First-principles data

When InPTeZn (#31) is calculated with r2SCANh, the net magnetic moment is 0.00 μB/atom.
When B2Fe5P (#140) is calculated with r²SCAN, the magnetisation μ0M in r2SCAN is 1.66 T, the self-consistent anisotropy field in r2SCAN is 0.3 T, the self-consistent bound on the energy product in r2SCAN is 283 kJ/m³ and the self-consistent magnetic hardness κ in r2SCAN is 0.28.
We ran r2SCAN+U on Cr2NiO6Zr (#7) and found that its largest atomic moment is 2.41 μB, its magnetisation is 0.00 T and its lead of parallel spins over the best other order is -39 meV per magnetic atom.
When N4SiZn4 (#63) is calculated with r²SCAN, the formation energy is -0.34 eV/atom.
We ran r²SCAN on N5NbWZr (#14) and found that its volume is 13.2 Å³/atom.
We ran an optimally tuned hybrid with spin-orbit coupling on CaLa2Te4 (I-42d) and found that its calculated band gap is 1.75 eV.
We ran r²SCAN on Zn3InN3 (R3m) and found that its density is 6.54 g/cm³, its energy above competing phases is 40 meV/atom, its cohesive energy is 3.03 eV/atom and its states at Fermi level is 0.00 per eV per atom.
When MoNi4P (#12) is calculated with r²SCAN, the density is 8.81 g/cm³, the energy above competing phases is 68 meV/atom and the states at Fermi level is 0.77 per eV per atom.
When CaO5Ru2 (#14) is calculated with r²SCAN, the formation energy is -1.69 eV/atom.
We ran AMSET (on r2SCAN's bands) on Cu3Ga2In3P2S6 (#8) and found that its mobility of electrons in the cell is 825.1 cm²/(V s) and its mobility of holes in the cell is 33.4 cm²/(V s).
When the (110) surface of TlGaSe2 (I4/mcm) is calculated with r2SCAN+rVV10 (remark: may be polar), the surface energy is 0.74 J/m2.
When BrGdH (#160) is calculated with r2SCAN+rVV10, the volume is 20.3 Å³/atom.
We ran r²SCAN on N3Zn5 (#148) and found that its volume is 12.0 Å³/atom.
We ran r²SCAN on Ba6AuScAl2Ta2O18 (Immm) and found that its volume is 13.1 Å³/atom.
We ran GGA-PBEsol on CoMn6Nb4Si (#164) and found that its net magnetic moment is 0.00 μB/atom.
When Ag2CaO5Y2 (#12) is calculated with r²SCAN, the net magnetic moment is 0.00 μB/atom.
When Cu3FeO3 (Amm2) is calculated with r2SCAN+U, the shear modulus is 30 GPa and the Young's modulus is 83 GPa.
When Cl2Mn (#58) is calculated with r2SCAN+rVV10, the calculated least direct gap is 3.01 eV.
When CoNiO4Y (#11) is calculated with r2SCAN+U, the largest atomic moment is 2.86 μB, the magnetisation is 0.00 T and the lead of parallel spins over the best other order is -87 meV per magnetic atom.
When the (310) face of LuRu (#221) is calculated with r²SCAN, the work function is 3.51 eV.
We ran DD-RSH-CAM on Ca3N2 (C2/m) and found that its calculated band gap is 2.77 eV. In the lab, Ca3N2 (α, anti-bixbyite, Ia-3) shows a band gap of 1.55 eV.
We ran r2SCAN+rVV10 on O4RuY (#13) and found that its net magnetic moment is 0.00 μB/atom.
We ran r2SCANh on GaTi4SbO12 (Fdd2) and found that its calculated band gap is 3.17 eV.
When AgCrF7 (#12) is calculated with r2SCAN+U+rVV10, the formation energy is -1.95 eV/atom.
We ran r2SCAN+U+rVV10 on CsAgCuF5 (C2/c) and found that its volume is 16.1 Å³/atom.
When Ag2LiO4V (#13) is calculated with r²SCAN, the volume is 13.6 Å³/atom.
We ran r²SCAN on the (0001) surface of LiFeAlH6 (P31c) (no spin) (remark: may be polar) and found that its surface energy is 0.70 J/m2.
When the (130) surface of Ti5NbNi4 (P4/m) (no spin) is calculated with r²SCAN, the surface energy is 2.02 J/m2.
We ran PBE0 on BeCu3O4 (#131) and found that its volume is 9.7 Å³/atom.
When K2BaTe2 (P-3m1) (compare: mixture) is calculated with LDA, the volume in LDA is 40.12 Å³ per atom and the formation energy in LDA is -1.308 eV per atom.
We ran r²SCAN on InTiO (C2) and found that its net magnetic moment is 0.00 μB/atom.
When the (10-10) face of Mn6Si2Ti3Zr (#156) is calculated with r²SCAN, the surface energy is 2.10 J/m2.